First-principles data

Q: What does r2SCAN meta-GGA give for NiTaAs in P63/mmc?
A: The calculated band gap is 0.00 eV.

Task: estimate the HSE06 hybrid DFT result for Cs2Sn2O3 in R-3m.
Answer: calculated band gap 1.71 eV

Q: What does vdW-DF-C09 give for Ag4CaP2 in Cmmm (biaxial ε∥ = -0.8%, (001) plane)?
A: The calculated band gap is 0.00 eV.

Q: What does HSE06 hybrid DFT give for rock-salt silver monobromide in Fm-3m?
A: The calculated band gap is 2.05 eV.
As measured, it has a band gap of 2.8 eV (probably optical gap).

Task: estimate the SCAN result for Ir2CuRu in Fm-3m.
Answer: calculated band gap 0.00 eV

Q: What does B1WC give for caesium silver indium chloride double perovskite?
A: The calculated band gap is 2.22 eV.

Task: estimate the HSE06+D3(BJ) result for ordered Hf0.5Zr0.5S1.5Te0.5 in P3m1.
Answer: calculated band gap 0.00 eV

Q: What does HSE06 hybrid DFT give for GePb2Te3 in P-3m1 (under an applied pressure of 6 GPa)?
A: The calculated band gap is 0.64 eV.

Q: What does DFT-LDA give for ordered SrSe0.25Te0.75 in Cmmm?
A: The calculated band gap is 1.40 eV.

Task: estimate the SCAN result for ordered CaTe0.25Se0.75 in Pm-3m.
Answer: calculated band gap 2.35 eV

Q: What does HSE06 hybrid DFT give for In2CuAgS4 in I-4?
A: The calculated band gap is 1.32 eV.

Task: estimate the HSE06 hybrid DFT result for C40 tungsten silicide (biaxial ε∥ = +1%, (10-10) plane).
Answer: calculated band gap 0.39 eV
Experiment gives WSi2 (hexagonal, P6222) a band gap of 0.4 eV (film, thermal gap from intrinsic region above 800 K, metastable phase, sheet resistivity vs temperature).